Crystal; Space group; Case; Method; Remark; Result
hafnia; Pca21, orthorhombic; complex formed by substitutional silicon on the hafnium site and substitutional zirconium on the hafnium site (Si_Hf–Zr_Hf), charge -1, spin 1/2, about C1 symmetry, nucleus: O with 3 Hf at 2.08 to 2.14 Å, 2.61 Å from the atom with the most spin; PBEsol on HSE06 geometries; the electron may be partly the host's own; "isotropic ¹⁷O hyperfine coupling a -45.0 MHz; axial ¹⁷O hyperfine coupling b (A∥ = a + 2b) -4.78 MHz; quadrupole coupling eQVzz/h of ¹⁷O -1.02 MHz; net spin on the atom (in its Voronoi cell) 0.051 electrons"
alpha-aluminum oxide; R-3c, rhombohedral; complex formed by substitutional hafnium on the aluminum site and substitutional magnesium on the aluminum site (Hf_Al–Mg_Al), charge +1, spin 1/2, about C1 symmetry, nucleus: O with 4 Al at 1.89 to 2.07 Å, 2.37 Å from the atom with the most spin; PBEsol on HSE06 geometries; -; "isotropic ¹⁷O hyperfine coupling a -20.7 MHz; axial ¹⁷O hyperfine coupling b (A∥ = a + 2b) -42.7 MHz; quadrupole coupling eQVzz/h of ¹⁷O -2.68 MHz; net spin on the atom (in its Voronoi cell) 0.267 electrons"
magnesium oxide; Fm-3m, cubic; substitutional scandium on the magnesium site (Sc_Mg), charge 0, spin 1/2, about D4h symmetry, nucleus: O with 6 Mg at 2.09 to 2.11 Å, 4.71 Å from the atom with the most spin, mean of 8 alike; DD-PBE0 on HSE06 geometries; -; "isotropic ¹⁷O hyperfine coupling a -0.92 MHz; axial ¹⁷O hyperfine coupling b (A∥ = a + 2b) -0.16 MHz; quadrupole coupling eQVzz/h of ¹⁷O 0.19 MHz; net spin on the atom (in its Voronoi cell) 0.001 electrons"
monoclinic ZrO2; P21/c; Pd on Zr's site, charge -1, spin 1/2, about C1 symmetry, nucleus: O with 1 Pd at 1.97 Å and 2 Zr at 2.03 to 2.13 Å, 1.97 Å from the atom with the most spin; r2SCAN on HSE06 geometries; in a test radical the isotropic part was over 25% off the all-electron value; "isotropic ¹⁷O hyperfine coupling a -14.0 MHz; axial ¹⁷O hyperfine coupling b (A∥ = a + 2b) -3.21 MHz"
monoclinic gallium(III) oxide; -; complex formed by substitutional beryllium on the gallium site and the hydrogen interstitial (Be_Ga–H_i), charge +1, spin 1/2, on the Ga site with 4 O at a mean 1.84 Å, about C1 symmetry, nucleus: O with 3 Ga at 1.87 to 1.99 Å, 2.41 Å from the atom with the most spin; PBEsol on HSE06 geometries; -; "isotropic ¹⁷O hyperfine coupling a -32.5 MHz; axial ¹⁷O hyperfine coupling b (A∥ = a + 2b) -41.4 MHz; quadrupole coupling eQVzz/h of ¹⁷O 0.92 MHz; net spin on the atom (in its Voronoi cell) 0.260 electrons"
α-quartz SiO2; P3221; Zr on Si's site next to interstitial O, charge -1, spin 1/2, about C1 symmetry, nucleus: O with 1 Si at 1.79 Å, 1 O at 2.04 Å and 1 Zr at 2.06 Å, part of the defect and with the most spin; r2SCAN on HSE06 geometries; in a test radical the isotropic part was over 25% off the all-electron value; "isotropic ¹⁷O hyperfine coupling a -66.2 MHz; axial ¹⁷O hyperfine coupling b (A∥ = a + 2b) -94.8 MHz"
ordered Hf0.5Zr0.5O2; Pc, monoclinic; complex formed by substitutional magnesium on the hafnium site and substitutional titanium on the hafnium site (Mg_Hf–Ti_Hf), polar orthorhombic phase, Hf and Zr in alternate (001) planes, charge -1, spin 1/2, about C1 symmetry, nucleus: O with 2 Hf at 2.02 to 2.21 Å and 1 Zr at 2.16 Å, 2.64 Å from the atom with the most spin; PBEsol on HSE06 geometries; this charge is never the stable one; "isotropic ¹⁷O hyperfine coupling a -8.01 MHz; axial ¹⁷O hyperfine coupling b (A∥ = a + 2b) -15.8 MHz; quadrupole coupling eQVzz/h of ¹⁷O 1.64 MHz; net spin on the atom (in its Voronoi cell) 0.100 electrons"
HfSiO4; I41/amd; F on O's site next to a vacancy of Hf, charge 0, spin 1/2, about C1 symmetry, nucleus: O with 1 Si at 1.63 Å and 2 Hf at 2.11 to 2.28 Å, 2.82 Å from the atom with the most spin; r2SCAN on HSE06 geometries; "this charge is never the stable one; in a test radical the isotropic part was over 25% off the all-electron value"; "isotropic ¹⁷O hyperfine coupling a -5.31 MHz; axial ¹⁷O hyperfine coupling b (A∥ = a + 2b) -5.18 MHz"